Simulation summary

RPBE on r2SCAN geometries predicts that Bi diffusing by the vacancy mechanism in hexagonal Ti2AlN (P63/mmc, hexagonal) (on Al's site, paired with a vacancy of Al) (remark: the same calculation in r2SCAN missed its lab check; diffusion in real samples may be far faster) has a Q with thermal equilibrium vacancies (relative to bulk Al) of 3.22 eV.

r2SCAN-D4/SMD//B3LYP-D4 gives the aqueous cleavage of the Al-P bond of AlCl2(H2O)-PH2 (a cluster model of AlP) by H3PO4 (3 further explicit waters, etchant at 1 mol/L, a path on which the metal first binds the new group) (remark: this method missed its lab check; includes the metal's uptake of water; the metal may hold too few waters) a reactant-complex free energy at 25 °C, referenced to the free reactants of -8.8 kJ/mol, a Gibbs free energy change from the isolated reactants to the first transition state, which involves hydrogen transfer, at 25 °C of -6.8 kJ/mol, a Gibbs energy of I1 relative to the free reactants, with the bond whole and no new non-water group on the metal, at 25 °C of -81.4 kJ/mol, a ΔG of the second intermediate vs. separated reactants (bond intact, new ligand other than H2O on the metal, 25 °C) of -56.4 kJ/mol, a G_rel of the 3rd TS (H transfer, T = 25 °C, zero at separated reactants) of -58.6 kJ/mol and a Gibbs energy ΔG at 25 °C of the third intermediate referenced to the separated reactants (uncleaved bond, new ligand other than water at the metal centre) of -99.7 kJ/mol.

r2SCAN meta-GGA gives an extra Sb atom in organosilicate glass (SiCOH) with one methyl group to three Si (charge 0, mean over cells' lowest sites) (remark: the glass is a bond-switching model) a q_Bader(Sb) of 0.37 e and a net magnetic moment (spin) of 1 μ_B.

DFT (PBEsol) predicts that O substituting for Si in an off-center position in orthorhombic NiSi (Pnma, orthorhombic) (remark: not checked against measurements) has an E_f − E_f,min for O sites, Si-rich limit bounded by zero native defect formation energy of 3.83 eV and a formation energy relative to the most stable O site, at the midpoint of the chemical potential range of 1.76 eV.